Task: estimate the PET-OMAD-S (machine-learned potential) result for the (101) surface plane of Ag2 Cu3 (I4/mmm) (thickness t = 8.2 Å).
Answer: surface formation energy 1.5 J/m^2

Task: estimate the DFT-HSE06 result for the (10-10) surface plane of Fe1 Ga3 Sc3 Sn2 (P-62m) (thickness t = 12.0 Å) (remark: doubtful: it includes the strain energy of another functional's geometry).
Answer: surface formation energy 1.1 J/m^2

Task: estimate the DFT-HSE06 result for the (110) surface plane of Ag1 Mg1 P1 (F-43m) (thickness t = 6.4 Å).
Answer: surface formation energy 0.7 J/m^2

Task: estimate the DFT-r2SCAN result for the (10-10) surface plane of In1 O1 Sr3 (P63/mmc) (thickness t = 12.6 Å).
Answer: surface formation energy 0.6 J/m^2

Q: What does SevenNet-l3i5 (machine-learned potential) give for the (001) surface plane of In1 La1 Zn2 (Pmma) (thickness t = 15.3 Å)?
A: The surface formation energy is 0.3 J/m^2.

Q: What does DFT-HSE06 give for the (100) surface plane of Ag1 Ba1 Sn1 (P4/nmm) (thickness t = 12.2 Å) (remark: doubtful: it includes the strain energy of another functional's geometry)?
A: The surface formation energy is 0.6 J/m^2.

Task: estimate the DFT-r2SCAN result for the (110) surface plane of Nb1 Pt1 Si1 (Pnma) (thickness t = 4.9 Å).
Answer: surface formation energy 2.2 J/m^2

Q: What does DFT-PBEsol give for the (110) surface plane of Bi2 Mg1 Sn1 (I-42d) (thickness t = 9.5 Å)?
A: The surface formation energy is 0.4 J/m^2.